Simulation summary

formula	system	theory	remark	result
amorphous In-Ga-Zn oxide (In:Ga:Zn = 3:1:1)	O atom (bonded to 2 Ga and 1 Zn; 2.64 Å from the defect) at an O vacancy (charge 0; the missing O was bonded to 2 In and 1 Ga; nearest metals In at 1.6 Å, Ga at 1.7 Å, In at 2.2 Å, In at 3.1 Å and Zn at 3.5 Å)	r²SCAN	such values missed their lab check; a learned potential made the glass	¹⁷O quadrupolar coupling constant C_Q 5.78 MHz; ηQ 0.32
amorphous oxide with a metal composition of In:Ga:Zn = 1:3:6	O atom (bonded to 1 In, 1 Ga and 2 Zn; 2.90 Å from the defect) at an O vacancy holding two H (charge 0; as two H on metals; the missing O was bonded to 1 Ga and 3 Zn; nearest metals Ga at 1.6 Å, Zn at 2.1 Å, Zn at 2.2 Å, Zn at 2.7 Å and Zn at 3.4 Å)	LAK on r2SCAN geometries	such values missed their lab check; a learned potential made the glass	¹⁷O quadrupolar coupling constant C_Q -2.87 MHz
amorphous ternary oxide containing gallium and zinc in a mole ratio of 1 to 2	O atom (bonded to 4 Zn; 2.79 Å from the defect) at an O vacancy (charge +2; the missing O was bonded to 1 Ga and 3 Zn; nearest metals Ga at 2.1 Å, Zn at 2.3 Å, Zn at 2.4 Å, Zn at 2.5 Å and Zn at 3.2 Å)	HSE06 on r2SCAN geometries	such values missed their lab check; a learned potential made the glass	¹⁷O quadrupolar coupling constant C_Q -1.92 MHz
amorphous oxide with a metal composition of In:Ga:Zn = 4:1:1	O atom (bonded to 2 In and 2 Zn; to 2 In and 1 Zn without the defect; 2.90 Å from the defect) at an O vacancy holding two H (charge +2; as one H on metal and a hydroxyl; the missing O was bonded to 3 In and 1 Zn; nearest metals In at 2.1 Å, In at 2.3 Å, Zn at 2.3 Å, In at 2.6 Å and Ga at 3.3 Å)	HSE06 on r2SCAN geometries	such values missed their lab check; a learned potential made the glass; the sign means little, as η is near 1	¹⁷O quadrupolar coupling constant C_Q 2.37 MHz
amorphous ternary oxide containing gallium and zinc in a mole ratio of 2 to 1	O atom (bonded to 2 Ga and 1 Zn at 1.85 to 2.03 Å), quenched, defect-free, sample ID 5	LAK on r2SCAN geometries	such values missed their lab check; a learned potential made the glass	¹⁷O quadrupolar coupling constant C_Q 4.68 MHz
amorphous ternary oxide containing indium and zinc in a mole ratio of 2 to 1	O atom (bonded to 4 In; 2.57 Å from the defect) at an O vacancy holding two H (charge 0; as two H on metals; the missing O was bonded to 4 In; nearest metals In at 1.9 Å, In at 2.1 Å, In at 2.4 Å, In at 2.6 Å and In at 3.4 Å)	r²SCAN	such values missed their lab check; a learned potential made the glass	¹⁷O quadrupolar coupling constant C_Q 1.85 MHz; ηQ 0.24
amorphous oxide with a metal composition of In:Ga:Zn = 5:1:6	O atom (bonded to 1 In, 1 Ga and 2 Zn; 2.71 Å from the defect) at an O vacancy holding one H (charge +1; as H on metal; the missing O was bonded to 2 In and 2 Zn; nearest metals Zn at 2.0 Å, In at 2.1 Å, In at 2.1 Å, Ga at 3.7 Å and Ga at 3.7 Å)	r²SCAN	such values missed their lab check; a learned potential made the glass; includes a lasting rearrangement of the glass	¹⁷O quadrupolar coupling constant C_Q -3.75 MHz; ηQ 0.50
amorphous ternary oxide containing indium and gallium in a mole ratio of 1 to 2	O atom (bonded to 3 In and 1 Ga at 1.84 to 2.53 Å), quenched, defect-free, sample ID 4	LAK on r2SCAN geometries	such values missed their lab check; a learned potential made the glass	¹⁷O quadrupolar coupling constant C_Q -1.44 MHz
amorphous Ga-Zn oxide (Ga:Zn = 1:1)	O atom (bonded to 2 Ga and 1 Zn at 1.82 to 1.97 Å), defect-free, quenched sample 8	LAK on r2SCAN geometries	such values missed their lab check; a learned potential made the glass	¹⁷O quadrupolar coupling constant C_Q 5.29 MHz
amorphous ternary oxide containing indium and gallium in a mole ratio of 1 to 5	O atom (bonded to 3 Ga; 2.13 Å from the defect) at an O vacancy with two H 4.0 and 5.8 Å away (charge +2; as one H on metal and a hydroxyl; the missing O was bonded to 3 Ga; the metals nearest to the vacant site are Ga at 2.1 Å, Ga at 2.2 Å, Ga at 2.6 Å, Ga at 2.8 Å and Ga at 3.0 Å)	HSE06 on r2SCAN geometries	such values missed their lab check; a learned potential made the glass; includes a lasting rearrangement of the glass	¹⁷O quadrupolar coupling constant C_Q 3.96 MHz
amorphous oxide with a metal composition of In:Ga:Zn = 2:1:2	O atom (bonded to 1 In, 1 Ga and 2 Zn; 3.26 Å from the defect) at an O vacancy holding one H (charge +1; as H on metal; the missing O was bonded to 1 Ga and 3 Zn; nearest metals Zn at 2.0 Å, Zn at 2.2 Å, Ga at 2.3 Å, Zn at 2.7 Å and Zn at 3.3 Å)	HSE06 on r2SCAN geometries	such values missed their lab check; a learned potential made the glass	¹⁷O quadrupolar coupling constant C_Q -2.77 MHz
amorphous oxide with a metal composition of In:Ga:Zn = 2:3:1	O atom (bonded to 1 In, 2 Ga and 1 Zn; 3.59 Å from the defect) at an O vacancy (charge 0; the missing O was bonded to 1 In, 1 Ga and 1 Zn; nearest metals In at 1.8 Å, Ga at 2.0 Å, Zn at 2.2 Å, In at 3.3 Å and In at 3.5 Å)	r²SCAN	such values missed their lab check; a learned potential made the glass; includes a lasting rearrangement of the glass	¹⁷O quadrupolar coupling constant C_Q -3.18 MHz; ηQ 0.89
amorphous oxide with a metal composition of In:Ga:Zn = 2:1:3	O atom (bonded to 1 In and 3 Zn; 3.21 Å from the defect) at an O vacancy holding one H (charge -1; as H on metal; the missing O was bonded to 1 In and 3 Zn; nearest metals In at 1.6 Å, Zn at 2.0 Å, Zn at 2.0 Å, Zn at 2.2 Å and Zn at 3.1 Å)	HSE06 on r2SCAN geometries	such values missed their lab check; a learned potential made the glass; it may ionize in a larger cell; metals trap two of the electrons, and in HSE06 such forms are almost never as stable as charge +1	¹⁷O quadrupolar coupling constant C_Q 2.73 MHz
amorphous oxide with a metal composition of In:Ga:Zn = 1:4:1	O atom (bonded to 1 In and 2 Ga; 2.96 Å from the defect) (the higher in coupling of 2 such) at an O vacancy (charge +2; the missing O was bonded to 1 In, 2 Ga and 1 Zn; nearest metals In at 2.4 Å, Ga at 2.5 Å, Zn at 2.7 Å, Ga at 2.8 Å and Zn at 3.2 Å)	LAK on r2SCAN geometries	such values missed their lab check; a learned potential made the glass; includes a lasting rearrangement of the glass	¹⁷O quadrupolar coupling constant C_Q 5.90 MHz
amorphous ternary oxide containing indium and gallium in a mole ratio of 3 to 1	O atom (bonded to 4 In; 3.61 Å from the defect) at interstitial H (charge +1; as a hydroxyl; nearest metals Ga at 2.5 Å, In at 2.5 Å, In at 2.6 Å, In at 2.6 Å and In at 3.1 Å)	LAK on r2SCAN geometries	such values missed their lab check; a learned potential made the glass	¹⁷O quadrupolar coupling constant C_Q 2.55 MHz
amorphous form of Ga2O3	O atom (neighbours Ga at 1.88 Å (which has 4 O), Ga at 1.93 Å (4 O), Ga at 1.94 Å (5 O); 2.36 Å from the defect) at an O vacancy (charge 0; the missing O was bonded to 3 Ga; nearest metals Ga at 1.5 Å, Ga at 1.6 Å, Ga at 2.1 Å, Ga at 3.2 Å and Ga at 3.4 Å)	HSE06 on r2SCAN geometries	such values missed their lab check; a learned potential made the glass	¹⁷O quadrupolar coupling constant C_Q 5.20 MHz; ηQ 0.21
amorphous oxide with a metal composition of In:Ga:Zn = 1:1:2	O atom (neighbours Zn at 1.91 Å (which has 3 O), Ga at 1.92 Å (4 O), In at 2.22 Å (6 O), Zn at 2.30 Å (3 O); 2.72 Å from the defect) at an O vacancy holding one H (charge -1; as H on metal; the missing O was bonded to 1 In and 3 Zn; nearest metals Zn at 1.7 Å, In at 1.8 Å, Zn at 2.2 Å, Zn at 2.5 Å and Zn at 3.5 Å)	LAK on r2SCAN geometries	such values missed their lab check; a learned potential made the glass; it may ionize in a larger cell; metals trap two of the electrons, and in HSE06 such forms are almost never as stable as charge +1	¹⁷O quadrupolar coupling constant C_Q 3.23 MHz; ηQ 0.39
amorphous form of InGaZnO4	O atom (bonded to 3 In and 1 Zn; 4.00 Å from the defect) at an O vacancy with one H 4.0 Å away (charge -1; as H on metal; the missing O was bonded to 1 In, 1 Ga and 1 Zn; the metals nearest to the vacant site are Ga at 1.4 Å, In at 1.7 Å, Zn at 2.2 Å, Zn at 3.3 Å and In at 3.5 Å)	LAK on r2SCAN geometries	such values missed their lab check; a learned potential made the glass; metals trap two of the electrons, and in HSE06 such forms are almost never as stable as charge +1	¹⁷O quadrupolar coupling constant C_Q 2.07 MHz
amorphous oxide with a metal composition of In:Ga:Zn = 1:2:1	O atom (bonded to 1 In, 1 Ga and 2 Zn; 2.63 Å from the defect) at an O vacancy (charge 0; the missing O was bonded to 2 In and 1 Ga; nearest metals Zn at 1.5 Å, Ga at 1.8 Å, In at 2.2 Å, In at 2.4 Å and In at 3.7 Å)	HSE06 on r2SCAN geometries	such values missed their lab check; a learned potential made the glass	¹⁷O quadrupolar coupling constant C_Q -4.95 MHz
amorphous ternary oxide containing indium and gallium in a mole ratio of 1 to 1	O atom (bonded to 2 In and 1 Ga; 2.90 Å from the defect) at interstitial H (charge -1; as H on metal; nearest metals In at 1.8 Å, In at 2.1 Å, Ga at 2.7 Å, In at 3.2 Å and Ga at 3.4 Å)	r²SCAN	such values missed their lab check; a learned potential made the glass; usually not the lowest form at this charge; includes a lasting rearrangement of the glass	¹⁷O quadrupolar coupling constant C_Q 4.87 MHz; ηQ 0.52
amorphous ternary oxide containing indium and zinc in a mole ratio of 1 to 5	O atom (bonded to 1 In and 3 Zn; to 1 In and 2 Zn without the defect; 3.57 Å from the defect) at an O vacancy (charge 0; the missing O was bonded to 2 In and 2 Zn; nearest metals Zn at 1.7 Å, In at 1.9 Å, In at 2.3 Å, Zn at 2.3 Å and Zn at 2.9 Å)	r²SCAN	such values missed their lab check; a learned potential made the glass; it may ionize in a larger cell	¹⁷O quadrupolar coupling constant C_Q 3.23 MHz; ηQ 0.29
amorphous ternary oxide containing indium and zinc in a mole ratio of 1 to 2	O atom (bonded to 1 In and 3 Zn; 3.11 Å from the defect) at an O vacancy (charge 0; the missing O was bonded to 2 In and 2 Zn; nearest metals In at 1.8 Å, Zn at 1.8 Å, Zn at 2.5 Å, In at 2.7 Å and Zn at 3.1 Å)	r²SCAN	such values missed their lab check; a learned potential made the glass	¹⁷O quadrupolar coupling constant C_Q -3.16 MHz; ηQ 0.88
amorphous oxide with a metal composition of In:Ga:Zn = 3:2:1	O atom (bonded to 2 In and 1 Zn; 3.50 Å from the defect) at interstitial H (charge -1; as a hydroxyl; nearest metals Zn at 2.2 Å, Zn at 2.4 Å, Zn at 2.5 Å, In at 3.0 Å and In at 3.1 Å)	LAK on r2SCAN geometries	such values missed their lab check; a learned potential made the glass; the structure isn't a minimum in HSE06; it may ionize in a larger cell; metals trap two of the electrons, and in HSE06 such forms are almost never as stable as charge +1	¹⁷O quadrupolar coupling constant C_Q 4.94 MHz
amorphous ternary oxide containing indium and zinc in a mole ratio of 5 to 1	O atom (bonded to 3 In; 3.91 Å from the defect) at an O vacancy holding one H (charge +1; as H on metal; the missing O was bonded to 3 In; nearest metals In at 2.1 Å, In at 2.3 Å, In at 2.4 Å, Zn at 3.1 Å and In at 3.8 Å)	LAK on r2SCAN geometries	such values missed their lab check; a learned potential made the glass	¹⁷O quadrupolar coupling constant C_Q 3.21 MHz